{"formula": "wolframite-type GaTaO₄", "case": "(010) face, 16.7 Å film", "xc": "DFT-PBEsol", "E_surf [J/m^2]": 1.39}
{"formula": "ordered HfS₁.₅Se₀.₅", "sg": "P3̄m1", "case": "2D slab, 1 layer", "xc": "optB86b-vdW", "CBM depth below vacuum [eV]": 5.30}
{"formula": "Fe-Co-Pt compound Fe₉Co₂Pt", "sg": "P4/mmm", "case": "neutral Pt on the Fe site (next to 4 Co and 10 Fe), 24-atom cell", "xc": "DFT-HSE06", "D(E) averaged from about 0.4 eV below to about 0.4 eV above EF [states/eV per atom]": 0.315, "spin polarization near EF [%]": -31.84, "M_tot per cell [μ_B]": 59.23, "largest on-site spin moment [μ_B]": 3.216}
{"formula": "famatinite-type In₀.₂₅Ga₀.₇₅P", "sg": "I4̄2m", "case": "substitutional Cd impurity at the In site, 1 in 4", "xc": "DFT-HSE06", "remark": "doubtful: it includes the strain energy of another functional's geometry", "ΔE_sub [eV]": 1.46}
{"formula": "MgLaNO", "sg": "Pca2₁", "case": "(100) face, 14.2 Å film", "xc": "r2SCAN+D3(BJ)-ATM", "ionisation energy [eV]": 3.48}
{"formula": "La-In-Ga compound La₃In₂Ga", "sg": "P3̄m1", "xc": "DFT-PBEsol", "cell volume per atom [Å^3/atom]": 28.3}
{"formula": "MoW3S6", "sg": "Pm", "xc": "GFN1-xTB (tight binding)", "cell volume per atom [Å^3/atom]": 17.2}
{"formula": "Pt-Ni-Cu compound Pt₂NiCu₅", "sg": "R3m", "xc": "DFT-r2SCAN", "cell volume per atom [Å^3/atom]": 12.6}